Calculated properties

Within r2SCAN ΔSCF on r2SCAN+rVV10 geometries, a surface Al atom (bonded to 6 Ni and 4 Al, and to O of the adsorbate; 0.1 Å above the adsorbate-free surface's top heavy atom; one of 2 alike) beside intact adsorbed SO2 on pristine NiAl(110) (at a coverage of 1.08/nm²) (remark: its lab check passed, but had no case like this; its calibration, in a metal, may not carry over) is found to have an EB(Al 2p3/2) (EF = 0, calibrated to one experimental line) of 72.81 eV.
Within r2SCAN ΔSCF on r2SCAN+rVV10 geometries, a surface Al atom (bonded to F and 3 N; 1.7 Å below the adsorbate-free surface's top heavy atom; one of 4 alike) beside reacted SiCl4 (split into Cl3Si (on F) and Cl (on Al)) on AlN(0001) with 3/4 ML of F (1 ML = one per top-layer Al atom) (at a coverage of 1.00/nm²) (remark: its lab check passed, but had no case like this; the slab has an unscreened polarization field; the slab's own field lowers the top's lines by roughly 0.55 eV against the substrate's; its calibration, in a metal, may not carry over; other products may be lower) is found to have an EB(Al 2p3/2) (adsorbate-free surface E_vac = 0, calibrated to one experimental line) of 79.71 eV.
Within HSE06 ΔSCF on r2SCAN+rVV10 geometries, a surface Al atom (bonded to 3 O and F; 1.7 Å below the adsorbate-free surface's top heavy atom) beside reacted InMe3 (split into C2H6In (on F) and CH3 (on Al)) on amorphous Al₂O₃ with a surface fluorine density of 7.2 nm⁻² (at a coverage of 0.90/nm²) (remark: its lab check passed, but had no case like this; one small patch, and a learned potential made the glass; the surface is metastable, as it has a lower form; its calibration, in a metal, may not carry over; other products may be lower) is found to have an EB(Al 2p3/2) (adsorbate-free surface E_vac = 0, calibrated to one experimental line) of 80.54 eV.
Within r2SCAN ΔSCF on r2SCAN+rVV10 geometries, an Al atom (bonded to 3 H and N, and to O of the surface) of intact adsorbed AlH3(NEtMe2) on α-cristobalite SiO2(101) with 4.9 single silanols per nm² (coverage 0.61 per nm²) (remark: its lab check passed, but had no case like this; its calibration, in a metal, may not carry over) is found to have an EB(Al 2p3/2) (adsorbate-free surface E_vac = 0, calibrated to one experimental line) of 78.55 eV.
Within r2SCAN ΔSCF on r2SCAN+rVV10 geometries, a surface Al atom (bonded to 9 Al, and to O of the adsorbate; level with the adsorbate-free surface's top heavy atom; one of 3 alike) beside intact adsorbed OH on bare Al(111) (coverage 0.91 per nm²) (remark: its lab check passed, but had no case like this) is found to have an EB(Al 2p3/2) (EF = 0, calibrated to one experimental line) of 73.17 eV, an Al 2p3/2 core-level shift with respect to the substrate line of 0.52 eV, an initial-state contribution to the Al 2p3/2 core-level shift relative to the substrate peak of 0.56 eV and a final-state contribution to the Al 2p3/2 core-level shift relative to the substrate peak of -0.04 eV.
A surface Al atom (bonded to 6 Ru and 3 Al, and to 2 C and Cr of the adsorbate; 0.1 Å below the adsorbate-free surface's top heavy atom) beside reacted Cr(CO)6 (split into C5CrO5 (on Al and Ru) and CO (on Al and Ru)) on pristine RuAl(110) (at a coverage of 1.00/nm²) was studied in PBEsol ΔSCF on r2SCAN+rVV10 geometries (remark: its lab check passed, but had no case like this; its calibration, in a metal, may not carry over; other products may be lower), where its EB(Al 2p3/2) (EF = 0, calibrated to one experimental line) equals 72.31 eV.
Within r2SCAN ΔSCF on r2SCAN+rVV10 geometries, an Al atom (in CH4AlO; bonded to O and C, and to 2 O of the surface) of the adsorbed product of the step O-AlMe2* + H2O → O-AlMe(OH)* + CH4 (earlier: AlMe3 monomer binds at O-H and loses Me as CH4) on amorphous InGaZnO₄ surface at a coverage of 6.9 OH per nm² (at a coverage of 0.86/nm²) (remark: its lab check passed, but had no case like this; one small patch, and a learned potential made the glass; the surface is metastable, as it has a lower form; its calibration, in a metal, may not carry over; the product may have lower forms) is found to have an EB(Al 2p3/2) (adsorbate-free surface E_vac = 0, calibrated to one experimental line) of 77.91 eV.
Within PBEsol ΔSCF on r2SCAN+rVV10 geometries, an Al atom (in C4H10Al; bonded to 2 C, and to Cl of the surface) of reacted AlEt3 (split into C4H10AlCl (with Cl from the slab, with no bond to the surface) and C2H5 (on Si)) on dimerized Si(100) (2×1) with a monolayer of Cl, one on each dimer atom (at a coverage of 0.85/nm²) (remark: its lab check passed, but had no case like this; its calibration, in a metal, may not carry over; other products may be lower) is found to have an EB(Al 2p3/2) (adsorbate-free surface E_vac = 0, calibrated to one experimental line) of 78.65 eV.